First-principles data

Formula  Space group  System  Method  Remark  Calculated band gap [eV]
Fe2Al  I41/amd  (110) slab, 6.3 Å film  HISS  -  0.00
Ta3Zr3GaBi2  P-62m  -  PBEsol  -  0.00
CuZrF6  C2/m  (001) slab, 8.3 Å film  r2SCAN  -  1.37
Ni5GaSe2  I4/mmm  two-dimensional structure, 2 layers  HSE06  -  0.00
MnPt7Si2  I4/mmm  (100) slab, 5.9 Å film  HSE12s  not the ground state  0.00
CaLa2ThN4  I4/mmm  (100) slab, 10.2 Å film  HSEsol  -  1.90
BaYPt2P2  P-3m1  (11-20) slab, 8.2 Å film  HSE12s  -  0.00
Lu2NiGa  P4/mmm  -  PBEsol  -  0.00
Ta3V2C5  -  (100)-cut slab, about 9 Å thick ({211} on the underlying cubic axes)  rev-vdW-DF2  -  0.00
PtBiS  P213  (001) slab, 9.4 Å film  HSEsol+SOC  -  0.00
BaSrPbF6  Imm2  -  PBEsol  -  4.80
FeCo4Pt6Cu  Pmm2  -  HSE06  doubtful: the cell isn't fully relaxed  0.00
FeTeS  P2/m  -  mBEEF  -  0.00
La2NiGaSi2  Imm2  (010) slab, 6.3 Å film  HSE06  -  0.00
Sn2AgAu3In2Bi2  P3m1  -  PBEsol  -  0.00
VPd2Cu  P4/mmm  (110) slab, 9.6 Å film  PBEsol  -  0.00